Simulation summary

Compound & Symmetry & Case & Method & Remark & Result & lab value \\
\hline
CuGa₃P₂S₂ & P4̄m2, tetragonal & - & DFT-PBEsol & - & min. optical phonon freq. at Γ (imag. as negative) 72.81 cm-1 & - \\
In₃NAs₂ & P3m1, trigonal & biaxial ε∥ = +2%, (101̄0) plane & DFT-PBEsol & - & atomic volume 24 Å³ per atom & - \\
ScYInGa & P4mm & on the lattice of LaYInGa & DFT-r2SCAN & - & computed band gap Eg 0.0 eV & - \\
InGaAs₂ & Cm, monoclinic & - & DFT-PBEsol & - & atomic volume 25 Å³ per atom & - \\
Rb2InSbI6 & R3 & at 1 GPa & DFT-PBEsol & without LO-TO splitting & highest optical phonon frequency at Γ 123 cm-1 & - \\
LiCuGa₂Se₃S & P1, triclinic & - & HSEsol & - & atomic volume 21 Å³ per atom & - \\
Rb2LiYBr6 & Fm-3m & on the lattice of Rb2LiYCl6 & DD-RSH-CAM & - & computed band gap Eg 6.4 eV & - \\
SiSO & I212121 & - & DFT-PBEsol & doubtful: the cell and its end members may not have kept one structure & alloy formation enthalpy from the I4̄2d parent compounds SiS₂ and SiO₂ 98.98 meV atom⁻¹ & - \\
CaTi2O4-type MgAl₂O₄ & - & ε_[100] = +1.5%, uniaxial & HISS & - & computed band gap Eg 8.3 eV & - \\
BeZnGe₂As₄ & I4̄, tetragonal & ε_[110] = -0.5%, uniaxial & SevenNet-l3i5+D3(BJ) (machine-learned potential) & without LO-TO splitting & highest optical phonon frequency at Γ 519 cm-1 & - \\
V₂Sn & I4/mmm, tetragonal & biaxial ε∥ = +2%, (100) plane & DFT-r2SCAN & - & atomic volume 16 Å³ per atom & - \\
Ga₂SiO₅ & Cmcm, orthorhombic & - & DFT-HSE06 & - & crystal density 5.144 g/cm³; mean NN distance 1.803 Å; unit-cell edge length a 3.551 Å; b 9.657 Å; lattice parameter c 9.320 Å; average Si-site bond length (6 nearest neighbors) 1.794 Å & - \\
MgLaNi₂Ga₂ & P3̄m1, trigonal & - & DFT-r2SCAN & - & phonon contribution to the basal-plane electrical resistivity at room temperature 21.25 uOhm cm; phonon-induced electrical resistivity in the c direction at room temperature 63.49 uOhm cm; λep 0.483; mean free path of electrons at room temperature 5.876 nm & - \\
Hf₄AgSnN₂ & P6̄m2, hexagonal & - & DFT-PBEsol & - & atomic volume 16 Å³ per atom & - \\
Nb₃Zn₂ & I4/mmm, tetragonal & - & DFT-PBEsol & - & in-plane ρ0 × λ (⊥ c) 9.864 10⁻¹⁶ Ω m²; out-of-plane (c-axis) ρλ product 10.59 10⁻¹⁶ Ω m²; Poisson's ratio (Voigt–Reuss–Hill average) 0.426 & - \\
MgTiCuZn & F4̄3m, cubic & at 15 GPa & DFT (LDA) & - & electronic density of states near the Fermi level (within about 0.2 eV) 0.478 states/eV per atom; Fermi velocity averaged over the Fermi surface 4.430 10⁵ m/s & - \\
PdAu₄Sn & C2/m, monoclinic & - & DFT (LDA) & - & atomic volume 17 Å³ per atom & - \\
Fe₂Al₃ & P3̄m1, trigonal & - & PBEsol+DMFT & - & max. long-lived d moment (PM state) 0.962 μ_B; maximum equal-time d-shell moment 1.913 μ_B; quasiparticle mass renormalization 2.219 & - \\
RbCs₂NbO₄ & I4̄2m, tetragonal & - & SevenNet-0 (machine-learned potential) & - & min. optical phonon freq. at Γ (imag. as negative) 37.67 cm-1 & - \\
δ′-Ti₂N & - & biaxial ε∥ = +1%, (001) plane & AM05 & - & electronic density of states near the Fermi level (within about 0.2 eV) 0.446 states/eV per atom & - \\
BaSc2HfO6 & R3 & - & SevenNet-0 (machine-learned potential) & - & atomic volume 14 Å³ per atom & - \\
InAl₃Se₄ & P6₃mc, hexagonal & - & HSE06+D3(BJ) & - & computed band gap Eg 1.6 eV & - \\
ThTl₂F₆ & P6̄2m, hexagonal & - & DFT-PBEsol & - & average electron effective mass 0.58 m_0 & - \\
Ba₃Y & Fm3̄m, cubic & - & PET-OMat-S (machine-learned potential) & - & formation energy from the elements 0.2 eV/atom & - \\
TiAu₅ & Cmmm, orthorhombic & - & vdW-DF-C09 & doubtful: it includes the strain energy of another functional's geometry & formation energy from the elements -0.2 eV/atom & - \\
AgAsSe & Pnma, orthorhombic & - & DFT-HSE06 & doubtful: it includes the strain energy of another functional's geometry & formation energy from the elements -0.1 eV/atom & - \\
NaCuGa₂O₄ & P6̄m2, hexagonal & - & DFT-HSE06 & without LO-TO splitting & highest optical phonon frequency at Γ 742 cm-1 & - \\
PdAl₂ & Fm3̄m, cubic & biaxial ε∥ = +3.6%, (001) plane & optPBE-vdW & - & computed band gap Eg 0.0 eV & - \\
SnSe2 & P-4m2 & - & SCAN+rVV10 & - & computed band gap Eg 0.6 eV & SnSe2 (P-3m1): band gap 1.0 eV \\
MgBeZn4Te6 & P3m1 & - & revM06 & - & computed minimum direct energy gap 4.023 eV & - \\
ZrSnPt₃Se₁₀ & P3m1, trigonal & at 1.5 GPa & GFN1-xTB (tight binding) & doubtful: it relaxed to a cell whose proportions differ from the given one's by over 8% & atomic volume 20 Å³ per atom & - \\
Cu3Au-type PtCu₃ & - & at 3 GPa & PET-OMAD-S (machine-learned potential) & - & min. optical phonon freq. at Γ (imag. as negative) 137.6 cm-1 & - \\